First-principles data

Task: estimate the r²SCAN+rVV10 with HSE06 band edges result for Fm-3m Ni(100) on Pca21 ZrO2(100) (remark: this method failed a lab check: a barrier's change between two metals on one substrate).
Answer: Schottky barrier height for electrons 1.36 eV and Schottky barrier height for holes 4.14 eV
In experiments on Ni on ZrO2, the Schottky barrier for electrons is 3.2 eV (ALD film on (100) Si, internal photoemission) and the Schottky barrier for holes is 3.76 eV (single crystal, (001) face, yttria-stabilised substrate, 0.5 monolayer Al at interface, XPS).

Task: estimate the r²SCAN+rVV10 with HSE06 band edges result for tellurium(10-10) contacted by vanadium nitride (100) (remark: this method failed a lab check: a barrier's change between two metals on one substrate).
Answer: Schottky barrier height for electrons 0.17 eV and Schottky barrier height for holes 0.24 eV

Q: What does r²SCAN with hybrid band edges give for amorphous B$_{0.7}$Sc$_{0.3}$O$_{0.91}$N$_{0.39}$ deposited on 4H-SiC (remark: a learned potential made the glass; this method failed a lab check: barrier for electrons)?
A: The ΔE$_c$ (insulator relative to the semiconductor) is 1.68 eV.

Q: What does r²SCAN+rVV10 with HSE06 band edges give for Pt(001) on HfSiO4(101) (zircon structure)?
A: The Schottky barrier height for electrons is 4.29 eV.

Q: What does r²SCAN+rVV10 with HSE06 band edges give for the magnesium oxide (001)–palladium(001) interface?
A: The Schottky barrier height for electrons is 3.96 eV.

Task: estimate the r²SCAN+rVV10 with HSE06 band edges result for indium oxide (110) contacted by nickel arsenide (10-10) (remark: this method failed a lab check: a barrier's change between two metals on one substrate).
Answer: Schottky barrier height for electrons -0.39 eV and Schottky barrier height for holes 2.99 eV

Q: What does r²SCAN+rVV10 with HSE06 band edges give for P63/mmc Co(0001) on R-3m AgScO2(0001) (remark: this method failed a lab check: a barrier's change between two metals on one substrate)?
A: The Schottky barrier height for electrons is 2.94 eV and the Schottky barrier height for holes is 0.58 eV.

Q: What does r²SCAN+rVV10 with HSE06 band edges give for gallium phosphide (111)B contacted by gold(111) (remark: this method failed a lab check: a barrier's change between two metals on one substrate)?
A: The Schottky barrier height for electrons is 1.41 eV and the Schottky barrier height for holes is 0.80 eV.
In experiments on Au on GaP, the Schottky barrier for electrons is 1.3 eV (300 K) and the Schottky barrier for holes is 0.96 eV (excess group-V element expected at interface).

Q: What does r²SCAN with HSE06 band edges give for the interface between iridium monosilicide and SiGe(110)?
A: The Schottky barrier height for electrons is 0.78 eV and the Schottky barrier height for holes is 0.25 eV.

Task: estimate the r²SCAN+rVV10 with HSE06 band edges result for Sr$_3$SiO(010) contacted by rhodium silicide (100) (remark: this method failed a lab check: a barrier's change between two metals on one substrate).
Answer: Schottky barrier height for electrons 0.74 eV and Schottky barrier height for holes -0.05 eV

Q: What does r²SCAN with HSE06 band edges give for YRh2 on AlN(0001) (remark: this method failed its lab check)?
A: The Schottky barrier height for electrons is 2.97 eV and the Schottky barrier height for holes is 2.64 eV.

Q: What does r²SCAN with HSE06 band edges give for VPt on Si(110) (remark: this method failed its lab check)?
A: The Schottky barrier height for electrons is 0.69 eV and the Schottky barrier height for holes is 0.43 eV.

Q: What does r²SCAN with HSE06 band edges give for the interface between MoAl$_5$ and 6H-SiC(000-1) (remark: this method failed its lab check)?
A: The Schottky barrier height for electrons is 1.96 eV and the Schottky barrier height for holes is 0.95 eV.

Task: estimate the r²SCAN with HSE06 band edges result for TiSb on 6H-SiC(0001) (remark: this method failed its lab check).
Answer: Schottky barrier height for electrons 0.62 eV and Schottky barrier height for holes 2.29 eV

Task: estimate the r²SCAN+rVV10 with HSE06 band edges result for Pmmn RuB2(001) on Pm-3m BaZrO3(100) (remark: this method failed a lab check: a barrier's change between two metals on one substrate).
Answer: Schottky barrier height for electrons 1.61 eV and Schottky barrier height for holes 3.07 eV

Q: What does r²SCAN+rVV10 with HSE06 band edges give for the niobium nitride (100)/1L-PdS$_2$ contact (remark: the sheet didn't stay whole; this method failed a lab check: a barrier's change between two contacts, against spectra)?
A: The Schottky barrier height for electrons is 0.871 eV and the Schottky barrier height for holes is 1.366 eV.

Task: estimate the r²SCAN with HSE06 band edges result for the interface between C$_{49}$-TiSi$_2$ and silicon(111), with segregated Be (remark: this method failed its lab check).
Answer: Schottky barrier height for electrons 0.44 eV and Schottky barrier height for holes 0.68 eV

Q: What does r²SCAN with HSE06 band edges give for the interface between zirconium monosilicide and silicon(001), with segregated Be (remark: this method failed its lab check)?
A: The Schottky barrier height for electrons is 0.41 eV and the Schottky barrier height for holes is 0.71 eV.

Task: estimate the r²SCAN+rVV10 with HSE06 band edges result for the Sr-ended strontium zirconate (101)–indium(101) interface.
Answer: Schottky barrier height for electrons 1.52 eV

Task: estimate the r²SCAN with HSE06 band edges result for the interface between TiPt$_3$ and zinc selenide (001) (remark: this method failed its lab check).
Answer: Schottky barrier height for electrons 1.24 eV and Schottky barrier height for holes 1.05 eV

Q: What does r²SCAN with HSE06 band edges give for NbS on GaN(0001) (remark: this method failed its lab check)?
A: The Schottky barrier height for electrons is -0.36 eV and the Schottky barrier height for holes is 3.51 eV.

Q: What does r²SCAN+rVV10 with HSE06 band edges give for monolayer α-In2Se3 (tetrahedral In down) on Al(111) (remark: this method failed a lab check: a barrier's change between two contacts, against spectra)?
A: The Schottky barrier height for electrons is 0.211 eV and the Schottky barrier height for holes is 1.326 eV.

Q: What does r²SCAN with HSE06 band edges give for the interface between chromium monosilicide and O-terminated diamond(110) (remark: this method failed its lab check)?
A: The Schottky barrier height for electrons is 3.37 eV and the Schottky barrier height for holes is 1.93 eV.

Q: What does r²SCAN with hybrid band edges give for amorphous Zr$_{0.2}$Si$_{0.8}$O$_2$ deposited on 4H-SiC (remark: a learned potential made the glass; this method failed a lab check: barrier for electrons)?
A: The ΔE$_c$ (insulator relative to the semiconductor) is 2.703 eV.

Task: estimate the r²SCAN with HSE06 band edges result for CrSi on AlN(0001) (remark: this method failed its lab check).
Answer: Schottky barrier height for electrons 2.48 eV and Schottky barrier height for holes 3.13 eV

Q: What does r²SCAN+rVV10 with HSE06 band edges give for the tin dioxide (110)–antimony(0001) interface?
A: The Schottky barrier height for electrons is -0.57 eV.

Task: estimate the r²SCAN with HSE06 band edges result for the interface between diplatinum silicide and gallium arsenide (001) (remark: this method failed a lab check: a barrier's change between two contacts on one III–V crystal; this method failed a lab check: a barrier's change between two nitrides or other such compounds on Si or Ge).
Answer: Schottky barrier height for electrons 0.93 eV and Schottky barrier height for holes 0.30 eV

Q: What does r²SCAN with HSE06 band edges give for the interface between V$_3$Ge and cadmium sulfide (0001) (remark: this method failed its lab check)?
A: The Schottky barrier height for electrons is -0.22 eV and the Schottky barrier height for holes is 2.38 eV.

Q: What does r²SCAN with HSE06 band edges give for the interface between WIr$_3$ and 3C-SiC(001) (remark: this method failed its lab check)?
A: The Schottky barrier height for electrons is 0.76 eV and the Schottky barrier height for holes is 1.46 eV.

Task: estimate the r²SCAN with HSE06 band edges result for In on InAlAs2(110) (remark: this method failed a lab check: a barrier's change between two contacts on one III–V crystal; this method failed a lab check: a barrier's change between two nitrides or other such compounds on Si or Ge).
Answer: Schottky barrier height for electrons 0.73 eV and Schottky barrier height for holes 0.63 eV

Task: estimate the r²SCAN+rVV10 with HSE06 band edges result for Mg$_2$NF(001) contacted by Cu$_{15}$Si$_4$(100) (remark: this method failed a lab check: a barrier's change between two metals on one substrate).
Answer: Schottky barrier height for electrons 1.36 eV and Schottky barrier height for holes 2.31 eV

Task: estimate the r²SCAN+rVV10 with HSE06 band edges result for cubic zinc sulfide (111)A contacted by PdCoO$_2$(0001) (remark: this method failed a lab check: a barrier's change between two metals on one substrate).
Answer: Schottky barrier height for electrons 0.97 eV and Schottky barrier height for holes 2.44 eV